Task: estimate the rev-vdW-DF2 result for the band of the C-H stretch of CH2 bonded to C and N (the higher in wavenumber of 2 such; one mode per cell) at the reacting site after the step Si-H* + Hf(NEtMe)4 → Si-NEtMe* + HfH(NEtMe)3 on Si(100)-(2×1):H with one H bonded to each Si of every dimer (1.2 nm² supercell) (remark: the product may have lower forms).
Answer: mean length of the stretching bonds 1.108 Å

Task: estimate the rev-vdW-DF2 result for the band of the O-H stretch of weakly hydrogen-bonded OH bonded to Si (2 modes per cell) at the reacting site after the step O-H* + Si(nPr)Cl3 → O-SiCl3* + C3H8 on α-cristobalite SiO2(101) with 4.9 single silanols per nm² (1.6 nm² cell) (remark: the product may have lower forms).
Answer: mean length of the stretching bonds 0.975 Å

Q: What does rev-vdW-DF2 give for the band of the Si-C stretch of CH3 bonded to Si (mixed with the skeletal bend at Si bonded to C and three N; the higher in wavenumber of 2 such; one mode per cell) at the reacting site after the step N-H* + SiMe2(NMe2)2 → N-SiMe(NMe2)2* + CH4 on β-Si3N4(0001) surface terminated with 6.0 NH2 and 6.0 NH per nm² (1.5 nm² supercell) (remark: the product may have lower forms)?
A: The mean length of the stretching bonds is 1.881 Å.